| Formula | System | Functional | Remark | Minimum bond distance r$_{min}$(Zr–Cl) [Å] | Longest Zr-Cl bond distance [Å] | Adsorbate–substrate bond distance d(Zr–O) [Å] | Height relative to the topmost heavy atom of the surface before adsorption [Å] |
|---|---|---|---|---|---|---|---|
| AlN(10$\bar{1}$0) with 1 ML of OH on Al and 1 ML of H on N (1 ML = one per top-layer atom of that element) | Zr atom (bonded to 4 Cl, and to 2 O of the surface) of intact adsorbed ZrCl4, 1.08 nm⁻² coverage | r2SCAN+rVV10 | the surface is metastable, as it has a lower form | 2.36 | 2.51 | 2.26 | 1.7 |